[HSE06] In3Ga3Sb2P4 [Cm, No. 8], biaxial ε∥ = -1.6%, (001) plane: calculated Eg^dir = 0.750 eV
[HSE06] Rb2InBiI6 [R3, No. 146]: calculated Eg^dir = 1.643 eV, harmonic mean of the directional hole effective masses = 0.191 m_e, G_VRH = 4.05 GPa, Hill-averaged Young's modulus = 10.81 GPa, c11 = 17.59 GPa, c12 = 9.83 GPa
[HSE06] LaZnPO [R-3m, No. 166], [11-20] axis strained uniaxially by -1.5%: calculated Eg^dir = 1.980 eV, strain energy per atom = 1.977 meV/atom, uniaxial normal stress (compression negative) = -2.292 GPa [measured: unstrained LaZnPO (P4/nmm): band gap 1.5 eV (approximate)]
[HSE06] CaZn4S5 [I-4m2, No. 119]: calculated Eg^dir = 3.214 eV
[PBE0] phosphorus trichloride [P-1, No. 2]: calculated Eg^dir = 5.492 eV
[HSE06] K3InBr4 [I4/mmm, No. 139]: calculated Eg^dir = 3.103 eV
[HSE06] CsTlY2Se4 [P-6m2, No. 187]: calculated Eg^dir = 3.071 eV, harmonic mean of the directional hole effective masses = 0.665 m_e
[SOGGA11-X] NaHg2AlS4 [I-42m, No. 121]: calculated Eg^dir = 3.789 eV
[GW (G0W0 from r2SCAN)] rutile GeO2 [P42/mnm], +0.8% uniaxial strain along [001]: calculated Eg^dir = 4.094 eV [measured: unstrained GeO2 (rutile, P42/mnm): band gap 4.68 eV]
[HSE12s] Sc6AlN7 [Immm, No. 71], biaxial ε∥ = +0.8%, (001) plane: calculated Eg^dir = 1.639 eV, strain energy per atom = 2.299 meV/atom, mean in-plane stress σ∥ (positive = tensile) = 4.196 GPa
[HSE06] Cs4Cd2SnSi [Amm2, No. 38]: calculated Eg^dir = 0.622 eV
[HSE06] Hf2N2Se [P6_3/mmc, No. 194]: calculated Eg^dir = 2.834 eV
[HSE06] Ta2Nb2AsN3 [Pmm2, No. 25], biaxial ε∥ = -0.8%, (001) plane: calculated Eg^dir = 0.882 eV, strain energy per atom = 3.159 meV/atom, mean in-plane stress σ∥ (positive = tensile) = -5.226 GPa
[GLLB-SC] Al3NAs2 [I-4m2], -0.75% uniaxial strain along [110]: calculated Eg^dir = 1.060 eV
[r2SCAN0] delafossite AgAlO2 [R-3m], +1.6% biaxial strain in the (0001) plane: calculated Eg^dir = 5.259 eV
[GGA-PBEsol] Cs2TiSe3 [Cmcm, No. 63], biaxial ε∥ = +2%, (010) plane: calculated Eg^dir = 0.922 eV